Formula; Symmetry; Method; Result
GeSiO₄; No. 31; SevenNet-l3i5+D3(BJ) (machine-learned potential); formation energy -2.20 eV atom⁻¹
Mg₂SSe; No. 166; PBEsol; V/N 18.8 Å^3/atom
In₂S₂Se; No. 5; PET-OMat-S (machine-learned potential); formation energy -0.50 eV atom⁻¹
ScYO3; C2/m; PBEsol; average distance between Sc and its 7 nearest neighbours 2.265 angstrom